First-principles data

| Compound | Symmetry | Method | Result |
|---|---|---|---|
| Ir3Si7 | Im-3m | DFT (r2SCAN) | calculated band gap 0.52 eV |
| Pb16Zr4Ti12O47Se | I4mm | r2SCANh | calculated band gap 2.75 eV |
| ThPt2O4 | I41/a | DFT (r2SCAN) | magnetic moment 0.00 μB/atom |
| post-titanite CaGe2O5 | - | HSE06 with spin-orbit coupling where it matters, at 300 K | density-of-states mass of the electrons in HSE06 0.33 mₑ |
| InAs3O9 | P-1 | DFT (r2SCAN) | shear modulus 19 GPa; Young's modulus 42 GPa |
| Al3Ni2Sr | Cmcm | DFT (r2SCAN) | root-mean-square Fermi velocity 4.19 10⁵ m/s; plasma frequency along a 3.32 eV; plasma frequency along b 3.27 eV; plasma frequency along c 3.52 eV |
| HgCaRb2F6 | R3 | DFT (r2SCAN) | magnetic moment 0.00 μB/atom |
| KBa7Sr7Gd(O2)16 | P1 | DFT (r2SCAN) | formation energy -2.05 eV/atom |